Calculated properties

When AgSbF4 (P4/mmm) is calculated with WC, the computed band-gap energy is 1.50 eV.
We ran hybrid DFT (HSE06) on SnAg2Te3(100) (Cmc2_1) (film 13.5 angstroms in thickness) and found that its computed band-gap energy is 1.12 eV. Experiment gives bulk SnAg2Te3 (phase not stated) a band gap of 0.08 eV (thermal gap, transport).